Al on Mo's site in free-standing monolayer 2H-MoSe2 / rev-vdW-DF2 (remark: such values missed their lab check) / E(−1/−2) - E_VBM: 1.58 eV / E_CBM - E(−1/−2): -0.09 eV / defect level ε(-1/-2) with respect to the vacuum level: -3.95 eV